Calculated properties

Q: What does rev-vdW-DF2 give for a two-dimensional (2D) nanosheet of ZnSnS2 (No. 8) (1 layer) (remark: doubtful)?
A: The IP is 6.03 eV.

Q: What does PBEsol give for ordered In0.8Al0.2N(0 1 0) surface (No. 8) (5.1 Å film)?
A: The E_surf is 1.62 J/m².

Task: estimate the SevenNet-0 (machine-learned potential) result for Al3Mn2Si2(0 1 0) surface (No. 8) (6.0 Å film).
Answer: E_surf 1.36 J/m²

Task: estimate the HSE06 result for the (110) surface of GeSi3 (I-42d) (15.5 Å film, hydrogen-capped).
Answer: slab thickness between the outermost non-H nuclei 13.60 Å and shortest distance between non-H atoms 2.340 Å

Q: What does r2SCAN give for Pd7Fe2 (No. 69)?
A: The electronic density of states near the Fermi level (within about 0.2 eV) is 0.548 states/eV per atom, the spin polarization ratio near the Fermi energy is -50.49 % and the maximum spin magnetic moment on a single atom is 3.566 μ_B.

Q: What does HSE06 give for Al5Rh6Ti (No. 65)?
A: The electronic density of states near the Fermi level (within about 0.4 eV) is 0.348 states/eV per atom.

Task: estimate the mBEEF result for a C_N center (site 1 of 9) in BiN9 (No. 2) (1 in 36) (remark: doubtful: it includes the strain energy of another functional's geometry).
Answer: substitution energy E_sub 1.96 eV

Q: What does PBEsol give for NbBiBa2O6 (No. 12)?
A: The formation energy from the elements is -2.55 eV/atom.

Q: What does PBEsol give for a Zn_Au center in Heusler InAu2Zr (No. 225) (1 in 16) (remark: doubtful)?
A: The substitution energy E_sub is 0.92 eV.

Task: estimate the HSE12s result for ordered La4AlSbSe0.5S1.5 (No. 12).
Answer: electronic density of states near the Fermi level (within about 0.4 eV) 0.401 states/eV per atom

Q: What does PET-OMAD-S (machine-learned potential) give for Zr3Nb2MoN6 (P-6m2)?
A: The elastic stiffness c44 is 126.4 GPa and the Poisson's ratio (Voigt–Reuss–Hill average) is 0.288.

Task: estimate the SCAN+rVV10 result for Sn2YMg(1 0 0) surface (No. 139) (9.0 Å film) (remark: doubtful: it includes the strain energy of another functional's geometry).
Answer: E_surf 0.89 J/m²